DFT results

[ωB97X-D3(BJ)] reactant complex (RC) for the insertion reaction TaCl5 + SiHCl → Ta(SiHCl2)Cl4 in the gas phase, singlet: tantalum–chlorine distance for the bond that the reaction cleaves = 2.52 Å, Mayer bond index of the Ta-Cl bond that the reaction cleaves = 0.57, tantalum–silicon distance for the bond that the reaction forms = 3.18 Å, Ta–Si Mayer BO (bond made in the reaction) = 0.21, silicon–chlorine distance for the bond that the reaction forms = 2.30 Å, Si–Cl Mayer BO (bond made in the reaction) = 0.69
[ωB97X-D3(BJ)] gas-phase ligand-exchange reaction Ta(CH3)3Cl2 + Zn(C2H5)2 → Ta(C2H5)(CH3)3Cl + Zn(C2H5)Cl: Ta–Cl bond distance (reacting bond, first reactant) = 2.33 Å, first-reactant Mayer bond order for the Ta–Cl bond that undergoes reaction = 1.11, Hirshfeld charge of Ta in the first reactant = 0.68 e, separation between the Zn and C atoms of the second reactant's reacting bond = 1.96 Å, Mayer's bond order for the reacting zinc-carbon bond in the second-listed reactant = 0.97, Hirshfeld charge on Zn in the second reactant = 0.48 e
[ωB97X-D3(BJ)] post-reactive complex for TaH2Cl3 + AlH3 → TaH3Cl2 + AlH2Cl (ligand exchange, gas phase), singlet: tantalum–chlorine distance for the bond that the reaction cleaves = 4.25 Å, Mayer bond index of the Ta-Cl bond that the reaction cleaves = 0.00, aluminum–hydrogen distance for the bond that the reaction cleaves = 1.70 Å, Mayer bond index of the Al-H bond that the reaction cleaves = 0.43, tantalum–hydrogen distance for the bond that the reaction forms = 1.89 Å, Ta–H Mayer BO (bond made in the reaction) = 0.50